At the Boltzmann transport with scattering in proportion to the density of states (r²SCAN's bands fitted to HSE06's, with spin-orbit coupling) level, TlBiSe2 (space group R-3m) (temperature: 600, bands: hse06) shows a thermoelectric power of the undoped compound at 600 K, with relaxation time inversely proportional to the density of states of -27 μV K⁻¹.
According to Boltzmann transport with scattering in proportion to the density of states (r²SCAN's bands fitted to HSE06's, with spin-orbit coupling), PbSb2Te4 (space group R-3m, no. 166) (temperature: 600, bands: hse06) has a thermoelectric power of the undoped compound at 600 K, with relaxation time inversely proportional to the density of states of -58 μV K⁻¹.
At the Boltzmann transport with scattering in proportion to the density of states (r²SCAN's bands fitted to HSE06's, with spin-orbit coupling) level, CdHg2Te3 (space group Cc, no. 9) (temperature: 600, bands: hse06) shows a thermoelectric power of the undoped compound at 600 K, with relaxation time inversely proportional to the density of states of -115 μV K⁻¹.
According to Boltzmann transport with scattering in proportion to the density of states (r²SCAN's bands fitted to HSE06's, with spin-orbit coupling), CuGePS (space group R3m, no. 160) (temperature: 600, bands: hse06) has a thermoelectric power of the undoped compound at 600 K, with relaxation time inversely proportional to the density of states of -313 μV K⁻¹.
According to Boltzmann transport with scattering in proportion to the density of states (r²SCAN's bands fitted to HSE06's, with spin-orbit coupling), ThOTe (space group P4/nmm, no. 129) (temperature: 600, bands: hse06) has a thermoelectric power of the undoped compound at 600 K, with relaxation time inversely proportional to the density of states of 132 μV K⁻¹.
At the scattering in proportion to the density of states in r²SCAN with spin-orbit coupling level, Ga2BaAs2 (space group P2/m, no. 10) (temperature: 600) shows a thermoelectric power of the undoped compound at 600 K, with relaxation time inversely proportional to the density of states of -16 μV K⁻¹.